Simulation summary

Cs2MgF4 (I4/mmm); r2SCAN, of the electrons alone, at long wavelengths; refractive index (RI): 1.523; birefringence Δn: 0.009
ullmannite-type BiIrTe; r2SCAN, of the electrons alone, at long wavelengths; refractive index (RI): 4.848; birefringence Δn: 0.000
barium indium tantalate (Fm3̄m); r2SCAN, of the electrons alone, at long wavelengths; refractive index (RI): 2.084; birefringence Δn: 0.000
pyrite-type germanium dioxide; r2SCAN, of the electrons alone, at long wavelengths; refractive index (RI): 2.207; birefringence Δn: 0.000; vs measured: GeO2 (amorphous): refractive index 1.607 (at 589 nm); GeO2 (hexagonal, P3121): size of the birefringence 0.04
AgHfTe₃Tl (P2₁/m); PBEsol, of the electrons alone, at long wavelengths; refractive index (RI): 4.099; birefringence Δn: 0.982
BaHf(PO4)2 (C2/m); r2SCAN, of the electrons alone, at long wavelengths; refractive index (RI): 1.681; birefringence Δn: 0.022
CsF₅Hf (C2/m); r2SCAN, of the electrons alone, at long wavelengths; refractive index (RI): 1.480; birefringence Δn: 0.044
Cs₂O₈OsW (I4̄2m); r2SCAN, of the electrons alone, at long wavelengths; refractive index (RI): 1.747; birefringence Δn: 0.065